First-principles data

Compound; Symmetry; System; Method; Phonon frequency at which cumulative κ_lat reaches 50% of the total [cm⁻¹]; Phonon frequency at which cumulative κ_lat reaches 90% of the total [cm⁻¹]
Zn₂CaN₂; #164; at a temperature of 300 K; r²SCAN; 77; 210
LiFrPo; #129; at a temperature of 300 K; r2SCAN+rVV10; 24; 55
Sr3P4O13; P-1; at 300 K; r²SCAN; 54; 239
PtBaO₃; #186; at a temperature of 300 K; r²SCAN; 158; 305
delafossite CuScO2; R-3m; at 300 K; r²SCAN; 68; 238
AlLaTe₂; #6; at a temperature of 600 K; r2SCAN+rVV10; 53; 108
CoSnF6; R-3; at 600 K; r2SCAN+U; 59; 162
Ca3TeSe2; P-3m1; at 300 K; r2SCAN+rVV10; 60; 127